Computed values

Q: What does RPBE//r2SCAN+rVV10 give for the reaction Al* + 3 F* + CF3COOH(g) → Al vacancy + AlF2(CF3COO)(g) + HF(g) at a top Al atom (originally bonded to 5 F) on α-AlF3(01-12) at its fivefold site (1.92 nm² cell) (remark: r2SCAN+rVV10 missed its lab check on which materials etch)?
A: The overall reaction energy per atom removed is 3.16 eV.